DFT results

- Ga2SrGe2O8 in P21/c, Ga vacancy defect (Vac_Ga), site 4e at 0.43 0.08 0.73, in the growth that favours it most: r²SCAN with HSE06 band edges (remark: further charges may be stable) formation energy at the VBM for charge state -3 14.21 eV